Calculated properties

Q: What does PBEsol on HSE06 geometries give for interstitial H (charge 0; spin moment 1 μB; 2.1 Å into the 4H-SiC from the interface at the C face (000-1) of 4H-SiC; nearest its centre are H at 0.0 Å, C at 1.1 Å and C at 1.9 Å) in a stack of SiO2/4H-SiC structure (polar faces) after nitridation (remark: atoms' shifts narrowly missed their lab check; one small model of the interface)?
A: The defect-induced chemical shift of the carbon 1s binding energy (initial state, one atom, higher-valued of 2 environments at 2.4 Å from the defect centre) is -0.07 eV, the initial-state shift in the 2p binding energy of one silicon atom caused by the defect centered 2.4 Å away is -0.17 eV, the initial-state shift in the 2p binding energy of one silicon atom caused by the defect centered 2.5 Å away is -0.11 eV, the initial-state shift in the 1s binding energy of one nitrogen atom caused by the defect centered 2.9 Å away is 0.30 eV, the initial-state shift in the 2p binding energy of one silicon atom caused by the defect centered 2.9 Å away is 0.00 eV and the initial-state shift in the 1s binding energy of one carbon atom caused by the defect centered 3.2 Å away is -0.14 eV.